Simulation summary

4H-SiC (P63mc), C on Si's site next to a vacancy of Si, 4H polytype, charge -2, spin 1, on the hexagonal site of Si and the quasi-cubic site of Si, about C1 symmetry, nucleus: C with 1 C at 1.57 Å and 2 Si at 1.89 Å, with the most spin by HSE06 => principal ¹³C hyperfine value (smallest in size) 29.4 MHz, principal ¹³C hyperfine value (middle in size) 30.9 MHz, principal ¹³C hyperfine value (largest in size) 127 MHz, core-polarization part of the isotropic ¹³C hyperfine coupling -37.8 MHz